{"compound": "FeCmTeO₆", "space_group": "P-31c", "method": "r2SCAN+U", "magnetic moment on the iron atom [Bohr magnetons]": -4.01, "magnetic moment per Cm site [Bohr magnetons]": 6.45, "magnetic moment on the oxygen atom [Bohr magnetons]": -0.10}
{"compound": "CrAsTe", "space_group": "Pca2₁", "method": "DFT-r2SCAN", "magnetic moment on the chromium atom [Bohr magnetons]": 2.99, "magnetic moment on the arsenic atom [Bohr magnetons]": -0.16, "magnetic moment on the tellurium atom [Bohr magnetons]": -0.08}
{"compound": "Nb2Ni3Si", "space_group": "P63/mmc", "method": "DFT-r2SCAN", "magnetic moment on the niobium atom [Bohr magnetons]": 0.56, "magnetic moment on the nickel atom [Bohr magnetons]": 0.56}
{"compound": "Mn₂Pd₄SnSb", "space_group": "R-3m", "method": "DFT-r2SCAN", "magnetic moment on the manganese atom [Bohr magnetons]": 4.21, "magnetic moment on the tin atom [Bohr magnetons]": -0.04}
{"compound": "Li₃NiCo₂O₆", "space_group": "C2/m", "method": "r2SCAN+U", "magnetic moment on the nickel atom [Bohr magnetons]": 1.01}
{"compound": "C15 HfFe₂", "space_group": "Fd-3m", "method": "DFT-r2SCAN", "magnetic moment on the hafnium atom [Bohr magnetons]": -0.57, "magnetic moment on the iron atom [Bohr magnetons]": 2.46}
{"compound": "Ba₂Sr₆RhAu", "space_group": "Fm-3m", "method": "DFT-r2SCAN", "magnetic moment on the barium atom [Bohr magnetons]": 0.10, "magnetic moment on the rhodium atom [Bohr magnetons]": 0.09}
{"compound": "Rb₃Cu₂NiBr₈", "space_group": "P2₁/m", "method": "r2SCAN+U+rVV10", "magnetic moment on the nickel atom [Bohr magnetons]": 1.56}
{"compound": "Hf6CoGa2", "space_group": "P-62m", "method": "DFT-r2SCAN", "magnetic moment on the cobalt atom [Bohr magnetons]": 0.08}
{"compound": "BaEuAg2Se2F2", "space_group": "P4mm", "method": "DFT-r2SCAN", "magnetic moment on the europium atom [Bohr magnetons]": 6.74}
{"compound": "RaVS3", "space_group": "Cmc21", "method": "DFT-r2SCAN", "magnetic moment on the vanadium atom [Bohr magnetons]": 0.91}
{"compound": "ordered MnNiGe₀.₅Si₀.₅", "space_group": "Pmc2₁", "method": "DFT-r2SCAN", "magnetic moment on the germanium atom [Bohr magnetons]": -0.11, "magnetic moment on the silicon atom [Bohr magnetons]": -0.11}